Computed values

alpha-Ga4GeO8 in C2/m was studied in DFT-PBEsol, where its electron effective mass equals 0.26 mₑ.
rhombohedral lithium gold tantalum oxide LiAuTa2O6 in R3, no. 146 was studied in DFT (r2SCAN), where its electron effective mass equals 1.07 mₑ.
trigonal ordered In0.25Ga0.75Se0.5S0.5 in P3m1, no. 156 (under uniaxial strain of +1% in the [11-20] direction) was studied in DFT (LDA), where its electron effective mass equals 0.11 mₑ.
Within DFT-PBEsol, beta-silicon carbide (under uniaxial strain of -0.75% in the [110] direction) is found to have an electron effective mass of 0.29 mₑ. When unstrained SiC (zincblende, F-43m) is measured, the electron mass is 0.31 m_e.
Within DFT-PBEsol, orthorhombic scandium lead tantalum oxide ScPb2TaO6 in Pmm2, no. 25 is found to have an electron effective mass of 0.34 mₑ.
Within DFT-PBEsol, trigonal ordered Sn0.25Si0.75O2 in P3, no. 143 ((0001) plane strained biaxially by -3%) is found to have an electron effective mass of 0.73 mₑ.
orthorhombic ordered W0.25Mo0.75Se0.5Te1.5 in Imm2, no. 44 (+0.75% [001]/[100] shear strain) was studied in rVV10 (remark: doubtful), where its electron effective mass equals 0.79 mₑ.
AuInCl4 in C2/m was studied in PBE+D3, where its electron effective mass equals 0.49 mₑ.
Within DFT-PBE, trigonal Ti2Si3C5 in P3m1, no. 156 (under uniaxial strain of +1.6% in the [1-100] direction) (remark: doubtful) is found to have an electron effective mass of 0.81 mₑ.
Within rev-vdW-DF2, MnI2 in C2/m (-0.8% uniaxial strain along [010]) (remark: doubtful) is found to have an electron effective mass of 1.62 mₑ.
orthorhombic antimony telluride (Sb2Te3) in Pnma, no. 62 (under uniaxial strain of -2.4% in the [001] direction) was studied in optB88-vdW (remark: doubtful: the gap is so narrow that the bands may be inverted), where its electron effective mass equals 0.09 mₑ.
CuAu-ordered Ga2AsP in P-4m2 (-4.5% biaxial strain in the (001) plane) was studied in PBE+D3(BJ), where its electron effective mass equals 0.35 mₑ.
Within DFT (LDA), monoclinic ordered Ga0.75Al0.25N in Cm, no. 8 ((100) plane strained biaxially by +2%) is found to have an electron effective mass of 0.21 mₑ.
Within RPBE, hexagonal ordered Na0.5Li0.5S in P63/mmc, no. 194 (under uniaxial strain of -0.8% in the [1-100] direction) (remark: doubtful: the differences between the cells may be largely numerical noise or rounding) is found to have an electron effective mass of 0.43 mₑ.
trigonal indium gallium nitride InGa2N3 in P3m1, no. 156 was studied in DFT (LDA), where its electron effective mass equals 0.09 mₑ.
Within mBJ, monoclinic potassium tin selenide K2Sn2Se5 in C2/c, no. 15 is found to have an electron effective mass of 0.63 mₑ.
rhombohedral CsBe2BO3F2 in R32, no. 155 was studied in GLLB-SC, where its electron effective mass equals 0.55 mₑ.
AlGa2P3 in I-4m2 was studied in DFT-PBEsol (remark: doubtful), where its electron effective mass equals 0.36 mₑ.
Within WC, a two-dimensional structure of WSSe (+1% uniaxial strain along the shortest lattice vector) is found to have an electron effective mass of 0.30 mₑ.
GaAlP2 in P-4m2 (-1.6% biaxial strain in the (100) plane) was studied in DFT (LDA), where its electron effective mass equals 0.31 mₑ.
Within DFT (LDA), monoclinic ordered Ga0.25Al0.75P in Cc, no. 9 (remark: doubtful) is found to have an electron effective mass of 0.34 mₑ.
InYAl2N4 in P-42m (+0.5% biaxial strain in the (110) plane) was studied in DFT-PBE, where its electron effective mass equals 0.21 mₑ.
Within GLLB-SC, orthorhombic Ga2B2N3P in Pmm2, no. 25 (at 2 gigapascals) is found to have an electron effective mass of 0.37 mₑ.
Within TPSS, monoclinic Zr2TiGeO8 in Cm, no. 8 ((100) plane strained biaxially by +1%) is found to have an electron effective mass of 1.39 mₑ.
Within optB86b-vdW, monoclinic ordered Hf0.25Ti0.75O2 in C2/m, no. 12 (under uniaxial strain of +0.75% in the [001] direction) (remark: doubtful) is found to have an electron effective mass of 0.96 mₑ.
Within PBE+D3(BJ), trigonal ordered Ga0.625Al0.375Se0.75S0.25 in P3m1, no. 156 ((0001) plane strained biaxially by +1%) is found to have an electron effective mass of 0.19 mₑ.
Within DFT-PBE, tetragonal ordered Hf0.5Zr0.5GeO4 in I-4, no. 82 is found to have an electron effective mass of 0.81 mₑ.
Within MS2, defect chalcopyrite mercury gallium selenide in I-4, no. 82 is found to have an electron effective mass of 0.14 mₑ.
Within r2SCAN+rVV10, monoclinic strontium zirconium tin oxide Sr2ZrSnO6 in C2/m, no. 12 is found to have an electron effective mass of 0.50 mₑ.
trigonal ordered W0.5Mo0.5S1.5Se0.5 in P3m1, no. 156 was studied in DFT (LDA), where its electron effective mass equals 0.53 mₑ.
trigonal Na6S5O in P31m, no. 157 (+3.6% biaxial (0001) strain at constant perpendicular cell length) was studied in mBJ, where its electron effective mass equals 0.42 mₑ.
Within GFN1-xTB (tight binding), WMo3Se8 in Pmm2 (-1.5% biaxial strain in the (010) plane) (remark: doubtful: it relaxed to a cell whose proportions differ from the given one's by over 8%) is found to have an electron effective mass of 0.77 mₑ.